{"compound": "Cs2CdI3Br", "space_group": "Immm, no. 71", "method": "r2SCAN+rVV10", "E above hull [meV per atom]": 21, "atomization energy per atom [eV/atom]": 2.66, "ρ_calc [g/cm^3]": 4.52, "E_form (SOC) [eV/atom]": -1.403}
{"compound": "BaIrCu2", "space_group": "R3m, no. 160", "method": "r²SCAN", "5p orbital population per Ba atom (occupied states)": 6.0, "occupied Ba 5p band centre relative to EF [eV]": -13.83, "5d orbital population per Ir atom (occupied states)": 8.5, "occupied Ir 5d band centre relative to EF [eV]": -2.28, "3d orbital population per Cu atom (occupied states)": 9.7, "occupied Cu 3d band centre relative to EF [eV]": -3.01}
{"compound": "LaGeI", "space_group": "P-3m1, no. 164", "method": "r2SCAN+rVV10", "ε2^inter(3 eV)": 7.1, "ε2^inter(5 eV)": 8.4}
{"compound": "MgRhSi2", "space_group": "Cmcm, no. 63", "method": "r²SCAN", "distance between the nearest rhodium and silicon atoms [angstrom]": 2.47, "distance between the nearest magnesium and rhodium atoms [angstrom]": 2.53}
{"compound": "belloite (Cu(OH)Cl)", "method": "r2SCAN+rVV10", "K/μ": 2.36, "vl [km/s]": 4.58, "transverse speed of sound [km/s]": 2.38, "average elastic wave velocity vm [km/s]": 2.67, "Debye temp. [K]": 342, "glass limit of κ_lat [W m⁻¹ K⁻¹]": 0.96}
{"compound": "Cu3AsSeS3", "space_group": "Cm, no. 8", "method": "HSE06 with spin–orbit coupling", "smallest eigenvalue of the electron effective-mass tensor [m_0]": 0.28, "me* (heaviest direction) [m_0]": 0.48, "density of states effective mass for electrons [m_0]": 0.38, "NC (300 K) [per cm³]": 5.8e+18, "hole effective mass mh* [m_0]": 0.60, "hole effective mass along the lightest direction [m_0]": 0.38}
{"compound": "Ca4SiBi", "space_group": "C2/c, no. 15", "method": "r²SCAN", "Fermi-level DOS including spin-orbit effects [per eV per atom]": 0.22}
{"compound": "Zr3Ir2PdZnAl2", "space_group": "Amm2, no. 38", "method": "r²SCAN", "3d orbital population per Zn atom (occupied states)": 9.9, "occupied Zn 3d band centre relative to EF [eV]": -7.23, "3p orbital population per Al atom (occupied states)": 2.3, "occupied Al 3p band centre relative to EF [eV]": -3.06}
{"compound": "K5O2Br", "space_group": "Cmcm, no. 63", "method": "r2SCAN+rVV10", "calculated minimum direct energy gap [eV]": 1.13}
{"compound": "KMgAsO4·6H2O", "space_group": "Pmn21", "method": "HSE06", "calculated Eg [eV]": 5.97}
{"compound": "Cs2BeGeSe4", "space_group": "Fddd, no. 70", "method": "r2SCAN+rVV10", "density of states effective mass for electrons [m_0]": 4.0, "NC (300 K) [per cm³]": 2e+20, "energy of the next conduction band above the lowest one [eV]": 0.00, "hole effective mass mh* [m_0]": 1.7, "hole DOS effective mass [m_0]": 3.2, "valence-band effective DOS at 300 K [per cm³]": 1.4e+20}
{"compound": "LaPdSbO6", "space_group": "P-31c, no. 163", "method": "r²SCAN", "K/μ": 2.66, "vl [km/s]": 5.97, "transverse speed of sound [km/s]": 2.99, "average elastic wave velocity vm [km/s]": 3.35, "Debye temp. [K]": 416, "glass limit of κ_lat [W m⁻¹ K⁻¹]": 1.2}
{"compound": "Na7Ga2P5", "space_group": "P21/m", "method": "r²SCAN", "mean atomic volume [A^3/atom]": 20.2}
{"compound": "SrYAu2Ga4", "space_group": "Amm2", "method": "r²SCAN", "ħω_p (intraband, unscreened) [eV]": 3.61, "smallest principal value of unscreened ħω_p [eV]": 3.55, "lowest-energy plasmon [eV]": 13.37, "−ε1/ε2 at 633 nm": 0.06, "opaque-surface solar absorptance α_sol [%]": 41, "T_lum (film thickness 10 nm) [%]": 21}
{"compound": "BaSrIrCu", "space_group": "R3m", "method": "r2SCAN+rVV10", "mean imaginary part of the interband dielectric function from 800 to 2500 nm": 29}
{"compound": "Co8NiSi4B2", "space_group": "I-42m, no. 121", "method": "r²SCAN", "worst-axis ρ0λ [×10⁻¹⁶ Ω m²]": 35.4, "spin polarization of the current [%]": 61}
{"compound": "La3Co7Zn2", "space_group": "R-3m, no. 166", "method": "r²SCAN", "d ln M/d ln V": 1.05, "K [GPa]": 88.3}
{"compound": "α-formamidinium tin iodide", "space_group": "Amm2, no. 38", "method": "r2SCAN shifted to the HSE06 gap", "index of refraction for a-polarized light (589 nm)": 3.10, "index of refraction for b-polarized light (589 nm)": 3.05, "index of refraction for c-polarized light (589 nm)": 2.99}
{"compound": "Pt6Zn5In", "space_group": "Immm", "method": "r²SCAN", "Vzz at the In nucleus [×10²¹ V/m²]": -6.53, "EFG asymmetry (In)": 0.31, "In quadrupolar coupling magnitude [MHz]": 122, "highest-frequency In NQR line [MHz]": 20.2}
{"compound": "SrPd9Ge2", "space_group": "I41/amd, no. 141", "method": "r²SCAN", "mean atomic volume [A^3/atom]": 16.7}
{"compound": "C10H8N6O7", "space_group": "P-1, no. 2", "method": "r2SCAN+rVV10 shifted to the HSE06 gap", "absorption threshold for vertical transitions at α = 1 μm⁻¹ [eV]": 2.95, "calculated E_onset − Eg [eV]": 0.24, "absorption threshold for vertical transitions at α = 10 μm⁻¹ [eV]": 3.01, "α at 589 nm (direct transitions only) [per μm]": 0.00, "η_max of an ideal 0.5 μm thick solar cell (direct transitions only) [%]": 4.7}
{"compound": "W6Mn7", "space_group": "R-3m, no. 166", "method": "r²SCAN", "net magnetic moment μ [μ_B/atom]": 0.00}
{"compound": "ordered Ba0.6Sr0.4Cl2", "space_group": "R-3m, no. 166", "method": "HSE06", "calculated Eg [eV]": 6.69}
{"compound": "Ti4MnN2", "space_group": "Cmcm, no. 63", "method": "r²SCAN", "stiffness coefficient c44 [GPa]": 122, "stiffness coefficient c55 [GPa]": 144, "stiffness coefficient c66 [GPa]": 148}